Computed values

Task: estimate the HSE06 result for monoclinic CaV$_{2}$O$_{6}$ (calcium metavanadate) (space group C2/m, #12) (ε$_{biax}$ = -2.4% in the (001) plane).
Answer: computed band gap 4.53 eV

Q: What does r²SCAN give for tetragonal Fe$_{3}$Co$_{3}$Ni (space group I4mm, #107) (ε$_{biax}$ = -1.2% in the (110) plane)?
A: The computed band gap is 0.00 eV.

Task: estimate the DD-r2SCANH result for dolomite CaMgC2O6 (space group R-3) (+0.8% uniaxial strain along [11-20]).
Answer: computed band gap 9.76 eV

Task: estimate the r²SCAN result for orthorhombic Zr$_{3}$W (space group Immm, #71).
Answer: computed band gap 0.00 eV

Task: estimate the r²SCAN result for Sc3CoAl (space group P63/mmc).
Answer: computed band gap 0.00 eV

Q: What does r2SCAN50 give for orthorhombic Rb$_{2}$UO$_{4}$ (rubidium uranate) (space group Cmmm, #65)?
A: The computed band gap is 7.66 eV.

Task: estimate the DD-RSH-CAM result for monoclinic C$_{6}$H$_{9}$N$_{3}$S$_{2}$ (space group P2$_{1}$, #4) (P = 0.5 GPa).
Answer: computed band gap 4.08 eV

Q: What does PBEsol+D3(BJ) give for orthorhombic Ag$_{2}$SnSe$_{2}$Te (space group Cmc2$_{1}$, #36)?
A: The computed band gap is 0.00 eV.